[DFT (r2SCAN)] Zr4GdN5 (No. 129): mass per unit volume = 7.77 g/cc, E_coh = 6.95 eV/atom, DOS at the Fermi level = 0.29 per eV per atom